DFT results

| formula | system | method | center-to-ligand d_min(In–Br) [Å] | longest center-to-ligand In–Br distance [Å] | r(In-S) [Å] | minimum bond angle θ(Br–In–Br) [degrees] | widest angle at indium between two In–Br bonds [degrees] | smallest bromine–indium–sulfur angle [degrees] |
|---|---|---|---|---|---|---|---|---|
| gaseous InBr3(SMe2)⁻ | doublet, anion of: tribromo(dimethyl sulfide)indium | ωB97X-D3(BJ) | 2.657 | 2.669 | 2.757 | 115 | 125 | 81 |